PET-MAD-S 1.6 (machine-learned potential) gives InAl2BAs4 in Amm2, no. 38 an atomic volume of 21.8 Å³ per atom. hybrid DFT (HSE06) predicts that Mg2Hg2Se3Te in P3m1, no. 156 ((0001) biaxial strain, ε = -1%) has a theoretical smallest direct gap of 0.842 eV, an energy difference ΔE with respect to the unstrained lattice of 1.508 meV per atom and an average in-plane stress (tensile positive) of -0.823 GPa. hybrid DFT (HSE06) predicts that Sr2PtP in Amm2, no. 38 has a ΔHf of -0.99 eV/atom. DFT (LDA) gives Rb2TaCl6 in Fm-3m, no. 225 a N(E) within ~0.2 eV of EF of 0.831 states/eV per atom. DFT (r2SCAN) predicts that Ru2Cu2Zn3Cd in Fmmm, no. 69 has a lowest optical phonon frequency at Γ (imaginary shown as negative) of 59.81 cm-1. MACE-MPA-0 (machine-learned potential) predicts that KBa2BiO in P4/mmm has a lowest optical phonon frequency at Γ (imaginary shown as negative) of -94.36 cm-1. SCAN gives Co2PtPdSi2 in P4mm, no. 99 (+1.5% axial strain in the [110] direction) a N(E) within ~0.2 eV of EF of 0.661 states/eV per atom. DFT (LDA) gives MgNbNi2 in P4/mmm, no. 123 a lowest optical phonon frequency at Γ (imaginary shown as negative) of 160.9 cm-1. hybrid DFT (HSE06) predicts that K3RbAu2P2 in Pm, no. 6 has a theoretical Eg of 1.51 eV. N12 predicts that Nb8Ni3Ru in C2/m (-3% biaxial strain in the (001) plane) has an atomic volume of 15.1 Å³ per atom. DFT-PBEsol gives Ir2PtCu2Al3 in Cmm2, no. 35 a N(E) within ~0.2 eV of EF of 0.346 states/eV per atom, an isotropic shear modulus μ (Hill approximation) of 65.79 GPa, a VRH Young's modulus of 178.2 GPa, a νH of 0.354, a longitudinal acoustic velocity (polycrystalline average) of 4.900 km s⁻¹ and a polycrystalline transverse sound velocity of 2.327 km s⁻¹. DFT-PBEsol predicts that InAlN2 in R-3m, no. 166 ((0001) biaxial strain, ε = +2.4%) has an atomic volume of 10.8 Å³ per atom. hybrid DFT (HSE06) gives LaNi2Ga in R-3m, no. 166 an elastic constant C13 of 56.45 GPa, an elastic constant C33 of 125.8 GPa, an elastic constant C44 of 21.04 GPa, a νH of 0.335, a longitudinal acoustic velocity (polycrystalline average) of 4.261 km s⁻¹ and a polycrystalline transverse sound velocity of 2.121 km s⁻¹. DFT-PBEsol gives Ga6P3AsSb2 in P3m1, no. 156 a compression modulus of 67 GPa. PET-OMat-S (machine-learned potential) gives Hg2SnGeAs4 in I-4, no. 82 an atomic volume of 28.2 Å³ per atom. DFT-PBEsol gives chalcopyrite ZnSiN2 a theoretical smallest direct gap of 3.355 eV.